{"compound": "the gas-phase dissociative electron attachment e⁻ + Si(SiCl3)Cl → Si(SiCl3) + Cl⁻", "method": "CCSD(T)//ωB97X-D3(BJ)", "remark": "not checked against measurements", "Eth (thermochemical, 0 K) [eV]": 0.67}
{"compound": "the gas-phase dissociative ionization e⁻ + MoO(OMe) → Mo(OMe)⁺ + O + 2 e⁻", "method": "r2SCAN-D4//ωB97X-D3(BJ)", "remark": "not checked against measurements", "Eth (thermochemical, 0 K) [eV]": 13.96}
{"compound": "gas-phase ion-pair formation e⁻ + Mo(NtBu)Br → MoBr⁻ + NtBu⁺ (rearranged) + e⁻", "method": "PBE0-D3(BJ)//ωB97X-D3(BJ)", "remark": "not checked against measurements", "Eth (thermochemical, 0 K) [eV]": 9.10}
{"compound": "dissociative electron attachment to gas-phase Co(NO) giving Co⁻ + NO", "method": "CCSD(T)//ωB97X-D3(BJ)", "remark": "not checked against measurements; a ground state's spin is unsure; lacks the spin-orbit correction", "Eth (thermochemical, 0 K) [eV]": 0.22}
{"compound": "LaH(OH)⁺ formation from gas-phase LaH2(OH) (e⁻ + LaH2(OH) → LaH(OH)⁺ + H + 2e⁻)", "method": "CCSD(T)//ωB97X-D3(BJ)", "remark": "not checked against measurements", "Eth (thermochemical, 0 K) [eV]": 8.09}
{"compound": "dissociative ionization of gaseous Hf(NH2) to Hf + NH2⁺ + 2 e⁻ by electron impact", "method": "CCSD(T)//ωB97X-D3(BJ)", "remark": "not checked against measurements; an atom's spin-orbit lowering may be too small", "Eth (thermochemical, 0 K) [eV]": 15.58}
{"compound": "ion-pair process e⁻ + CF3OCHF2 → [CF3O]⁻ + [CHF2]⁺ + e⁻ (gas phase)", "system": "parent molecule: difluoromethyl trifluoromethyl ether", "method": "ωB97M-V//ωB97X-D3(BJ)", "remark": "not checked against measurements", "Eth (thermochemical, 0 K) [eV]": 8.66}
{"compound": "the gas-phase dissociative ionization e⁻ + NMe3 → NMe2 + CH3⁺ + 2 e⁻", "system": "parent molecule: trimethylamine", "method": "ωB97M-V//ωB97X-D3(BJ)", "Eth (thermochemical, 0 K) [eV]": 13.02}
{"compound": "the gas-phase ion-pair formation e⁻ + HfCl(OMe)2 → Hf(OMe)2⁺ + Cl⁻ + e⁻", "method": "PBE0-D3(BJ)//ωB97X-D3(BJ)", "remark": "not checked against measurements", "Eth (thermochemical, 0 K) [eV]": 7.72}
{"compound": "electron-impact fragmentation of (CF3)2CO gas into the cation CF3C(O)CF2⁺ and the atomic anion F⁻", "system": "parent molecule: hexafluoroacetone", "method": "B2GP-PLYP-D3(BJ)//ωB97X-D3(BJ)", "remark": "not checked against measurements", "Eth (thermochemical, 0 K) [eV]": 10.84}
{"compound": "gas-phase ion-pair formation e⁻ + Htfac → CF3C(OH)CHCO⁻ (rearranged) + CH3⁺ + e⁻", "system": "parent molecule: trifluoroacetylacetone (enol)", "method": "ωB97M-V//ωB97X-D3(BJ)", "remark": "not checked against measurements", "Eth (thermochemical, 0 K) [eV]": 10.07}
{"compound": "the gas-phase ion-pair formation e⁻ + SO2Br → SOBr⁺ + O⁻ + e⁻", "method": "r2SCAN-D4//ωB97X-D3(BJ)", "remark": "not checked against measurements", "Eth (thermochemical, 0 K) [eV]": 11.86}
{"compound": "electron-impact ion-pair formation of V⁺ and I⁻ from gas-phase VI", "method": "CCSD(T)//ωB97X-D3(BJ)", "remark": "not checked against measurements", "Eth (thermochemical, 0 K) [eV]": 6.71}
{"compound": "the gas-phase dissociative ionization e⁻ + AlH(AsH3) → Al(AsH3)⁺ + H + 2 e⁻", "method": "PBE0-D3(BJ)//ωB97X-D3(BJ)", "remark": "not checked against measurements; the neutral has a lower form", "Eth (thermochemical, 0 K) [eV]": 8.37}
{"compound": "Cl⁻ production by DEA to gas-phase CoCl2(AsH3) with CoCl(AsH3) as the neutral fragment", "method": "CCSD(T)//ωB97X-D3(BJ)", "remark": "not checked against measurements", "Eth (thermochemical, 0 K) [eV]": 0.03}
{"compound": "gas-phase DI process e⁻ + Zr(SH)4 → 2e⁻ + Zr(SH)3⁺ + SH", "method": "CCSD(T)//ωB97X-D3(BJ)", "remark": "not checked against measurements", "Eth (thermochemical, 0 K) [eV]": 10.84}
{"compound": "electron-impact fragmentation of CHClBr2 gas into the cation CClBr2⁺ and the atomic anion H⁻", "method": "B2GP-PLYP-D3(BJ)//ωB97X-D3(BJ)", "remark": "not checked against measurements", "Eth (thermochemical, 0 K) [eV]": 11.19}
{"compound": "gas-phase dissociative electron attachment e⁻ + TiCl4(NCMe) → TiCl3(NCMe)⁻ + Cl", "system": "NCMe: acetonitrile", "method": "PBE0-D3(BJ)//ωB97X-D3(BJ)", "remark": "not checked against measurements", "Eth (thermochemical, 0 K) [eV]": 1.53}
{"compound": "gas-phase dissociative ionization e⁻ + SiPh → Si⁺ + Ph + 2 e⁻", "method": "B2GP-PLYP-D3(BJ)//ωB97X-D3(BJ)", "remark": "not checked against measurements", "Eth (thermochemical, 0 K) [eV]": 11.60}
{"compound": "gas-phase dissociative ionization e⁻ + nOctSH → CH3CH2CH2CH2CH2CH2CH2 + CH2SH⁺ + 2 e⁻", "system": "parent molecule: 1-octanethiol", "method": "CCSD(T)//ωB97X-D3(BJ)", "remark": "not checked against measurements", "Eth (thermochemical, 0 K) [eV]": 11.06}
{"compound": "Br atom elimination from SiH2Br upon gas-phase electron capture to leave the SiH2⁻ anion", "method": "PBE0-D3(BJ)//ωB97X-D3(BJ)", "remark": "not checked against measurements", "Eth (thermochemical, 0 K) [eV]": 1.99}
{"compound": "the gas-phase dissociative ionization e⁻ + CoO → Co⁺ + O + 2 e⁻", "method": "B2GP-PLYP-D3(BJ)//ωB97X-D3(BJ)", "remark": "not checked against measurements; spin-contaminated", "Eth (thermochemical, 0 K) [eV]": 10.78}
{"compound": "Br⁻ production by DEA to gas-phase NF2Br with NF2 as the neutral fragment", "method": "r2SCAN-D4//ωB97X-D3(BJ)", "remark": "not checked against measurements", "Eth (thermochemical, 0 K) [eV]": -2.30}
{"compound": "CI⁺ formation from gas-phase CBrI (e⁻ + CBrI → CI⁺ + Br + 2e⁻)", "method": "ωB97M-V//ωB97X-D3(BJ)", "Eth (thermochemical, 0 K) [eV]": 11.23}
{"compound": "gas-phase dissociative electron attachment e⁻ + BMe3(OH2) → BMe2(OH2) + CH3⁻", "method": "CCSD(T)//ωB97X-D3(BJ)", "remark": "not checked against measurements", "Eth (thermochemical, 0 K) [eV]": 4.22}
{"compound": "gas-phase dissociative ionization e⁻ + MoO2(NMe2)2 → MoO(NMe2)2 + O⁺ + 2 e⁻", "method": "ωB97M-V//ωB97X-D3(BJ)", "remark": "not checked against measurements", "Eth (thermochemical, 0 K) [eV]": 20.26}
{"compound": "gas-phase dissociative electron attachment e⁻ + Hf(NMe2)2(OEt) → Hf(NMe2)(OEt)⁻ + NMe2", "method": "r2SCAN-D4//ωB97X-D3(BJ)", "remark": "not checked against measurements", "Eth (thermochemical, 0 K) [eV]": 3.60}
{"compound": "electron ionization of gaseous TiO(OH)2 with neutral loss of TiO(OH) to leave OH⁺ and 2 free electrons", "method": "ωB97M-V//ωB97X-D3(BJ)", "remark": "not checked against measurements", "Eth (thermochemical, 0 K) [eV]": 18.13}
{"compound": "process CoBr(CO)(g) + e⁻ → Co(CO)(g) + Br⁺(g) + 2e⁻", "method": "B2GP-PLYP-D3(BJ)//ωB97X-D3(BJ)", "remark": "not checked against measurements", "Eth (thermochemical, 0 K) [eV]": 16.02}
{"compound": "F atom elimination from SbF2Cl upon gas-phase electron capture to leave the SbFCl⁻ anion", "method": "PBE0-D3(BJ)//ωB97X-D3(BJ)", "remark": "not checked against measurements; a ground state's spin is unsure", "Eth (thermochemical, 0 K) [eV]": 3.08}
{"compound": "F atom elimination from MoO2F2 upon gas-phase electron capture to leave the MoO2F⁻ anion", "method": "PBE0-D3(BJ)//ωB97X-D3(BJ)", "remark": "not checked against measurements", "Eth (thermochemical, 0 K) [eV]": 3.39}
{"compound": "the gas-phase dissociative ionization e⁻ + ZrFCl → ZrF⁺ + Cl + 2 e⁻", "method": "ωB97M-V//ωB97X-D3(BJ)", "remark": "not checked against measurements", "Eth (thermochemical, 0 K) [eV]": 11.88}